DFT results

[r²SCAN+D4] C₄N₄Se (C2/c, No. 15): energy of formation = 0.53 eV/atom
[r²SCAN+rVV10] K2NaSb (P63/mmc): net moment = 0.00 μB/atom